First-principles data

[rigid-ion Morse (force field)] SnZn4SiO8 [F-43m, #216]: aggregate compressional wave velocity V_P = 6.062 km s⁻¹, shear sound speed (polycrystalline) = 2.918 km s⁻¹, Θ_D (elastic) = 446.4 K
[DFT (PBEsol)] PbSn7O12 [P1, #1]: aggregate compressional wave velocity V_P = 4.617 km s⁻¹, shear sound speed (polycrystalline) = 2.505 km s⁻¹, Θ_D (elastic) = 343.3 K